DFT results

Q: What does DFT-r2SCAN give for As2AuCu5 [No. 139] (remark: doubtful: the cell and its end members may not have kept one structure)?
A: The alloy formation enthalpy from the Pm-3m parent compounds Cu3As and Au3As is -4.764 meV/atom.

Task: estimate the DFT-HSE06 result for CuAu5As2 [I4/mmm] (remark: doubtful: it includes the strain energy of another functional's geometry).
Answer: alloy formation enthalpy from the Pm-3m parent compounds Cu3As and Au3As -4.260 meV/atom

Q: What does PET-MAD-S 1.6 (machine-learned potential) give for Cu3Au3As2 [Fmmm] (remark: doubtful: the cell and its end members may not have kept one structure)?
A: The alloy formation enthalpy from the Pm-3m parent compounds Cu3As and Au3As is 2.804 meV/atom.